DFT results

LiCo2F5 (I41/amd); a study of an altermagnet's splitting in HSE06 (with r²SCAN+U's k-mesh correction) (remark: from a coarse k-mesh); average altermagnetic spin splitting (HSE06): 0.051 eV
MnCuLiF6 (P42nm); a study of an altermagnet's splitting in HSE06 (with r²SCAN's k-mesh correction) (remark: from a coarse k-mesh); average altermagnetic spin splitting (HSE06): 0.032 eV
vanadium(II) fluoride (P21212); a study of an altermagnet's splitting in HSE06 (with r²SCAN+U's k-mesh correction); average altermagnetic spin splitting (HSE06): 0.008 eV
Co2PO4F (I41/amd); a study of an altermagnet's splitting in HSE06 (with r²SCAN+U's k-mesh correction); average altermagnetic spin splitting (HSE06): 0.093 eV
VCuKF7 (C2/c); a study of an altermagnet's splitting in HSE06 (with r²SCAN+U's k-mesh correction); average altermagnetic spin splitting (HSE06): 0.066 eV
KCuF4 (I4/mcm); a test of r²SCAN's magnetic order (no splitting calculated); average altermagnetic spin splitting (HSE06): 0.000 eV
CuNa2F4 (P21/c); a test of r²SCAN's magnetic order (no splitting calculated); average altermagnetic spin splitting (HSE06): 0.000 eV
CrAsO4 (P-421m); a test of r²SCAN+U's magnetic order (no splitting calculated); average altermagnetic spin splitting (HSE06): 0.000 eV
ScCu3Rb2F12 (P1); a test of r²SCAN's magnetic order (no splitting calculated); average altermagnetic spin splitting (HSE06): 0.000 eV
Cr3KO8 (C2/m); a test of r²SCAN+U's magnetic order (no splitting calculated); average altermagnetic spin splitting (HSE06): 0.000 eV
CoF4 (Fdd2); a study of an altermagnet's splitting in HSE06 (with r²SCAN+U's k-mesh correction) (remark: from a coarse k-mesh); average altermagnetic spin splitting (HSE06): 0.061 eV
TaMnO3F (P41); a study of an altermagnet's splitting in HSE06 (with r²SCAN+U's k-mesh correction) (remark: from a coarse k-mesh); average altermagnetic spin splitting (HSE06): 0.078 eV
Fe3SrO4 (Pm-3n); a test of r²SCAN+U's magnetic order (no splitting calculated); average altermagnetic spin splitting (HSE06): 0.000 eV
chromium(II,III) oxide (I41/amd); a study of an altermagnet's splitting in HSE06 (with r²SCAN+U's k-mesh correction); average altermagnetic spin splitting (HSE06): 0.031 eV
YbCrO3 (Pnma); a study of an altermagnet's splitting in HSE06 (with r²SCAN+U's k-mesh correction) (remark: from a coarse k-mesh); average altermagnetic spin splitting (HSE06): 0.024 eV
CdI2-type vanadium(II) chloride; a test of r²SCAN+rVV10's magnetic order (no splitting calculated); average altermagnetic spin splitting (HSE06): 0.000 eV